{"compound": "2H-aluminum nitride", "system": "Os_{Al} defect, charge -2, spin 3/2, about C3v symmetry, nucleus: Al with 4 N at 1.87 to 1.90 Å, 5.22 Å from the atom with the most spin, mean of 6 alike", "method": "DD-PBE0 on HSE06 geometries", "quadrupole coupling constant CQ(²⁷Al) [MHz]": 2.37, "local spin population from Voronoi analysis [electrons]": 0.003}
{"compound": "alpha-alumina", "system": "Hf_{Al}-V_{O}, charge -2, spin 1/2, about C1 symmetry, nucleus: Al with 6 O at 1.79 to 2.00 Å, 3.0 Å from the atom with the most spin", "method": "PBEsol on HSE06 geometries", "remark": "the sign means little, as η is near 1", "quadrupole coupling constant CQ(²⁷Al) [MHz]": -3.96}